Task: estimate the r²SCAN+rVV10 result for a surface Ge atom (bonded to 3 Ge, and to N of the adsorbate; 1.6 Å below the adsorbate-free surface's top heavy atom) beside reacted Hf(NMe2)4 (turned into C8H26HfN4O (with H2O from the slab, on Ge and O)) on OH/H-terminated Ge(100)-(2×1) (one of each per dimer, all OH on the same side of the dimer row) (coverage 0.78 per nm²) (remark: other products may be lower).
Answer: minimum bond distance r_min(Ge–Ge) 2.44 Å, d_max(Ge–Ge) 2.52 Å and Ge–N bond length to the adsorbate 1.95 Å